Simulation summary

HSE06 hybrid DFT run on N_O in amorphous Ga-Zn oxide (Ga:Zn = 1:2), at an O site originally bonded to Ga at 1.82 Å, Zn at 1.92 Å, Zn at 1.99 Å (remark: a learned potential made the glass; not checked against measurements, and a related check on crystals missed; one site in one model) finished: ε(1+/1−) − E_v = 1.41 eV
HSE06 hybrid DFT run on arsenic selenide (As2Se3) [C2/m], F(Se), on the 4i site with 3 As neighbours at a mean 2.64 Å (remark: this method missed its lab check) finished: ε(1+/1−) − E_v = 0.57 eV, E_c − ε(1+/1−) = 0.45 eV